DFT results

Compound, System, Functional, Remark, Highest temperature of the ALD window (scanned from 50 to 400 °C) [°C]
"plasma-free ALD of Ru metal on Ru(0001) by successive pulses of RuOF₄, NH₃ and H₂", "doses: 10 Pa for 2 s then 100 Pa for 10 s then 100 Pa for 10 s, with 5 s purges", a mean-field microkinetic model on optB88-vdW//rev-vdW-DF2 (worse than guessing on published processes), this model missed its lab check; depends on steps whose barriers are unknown; the window has gaps, 400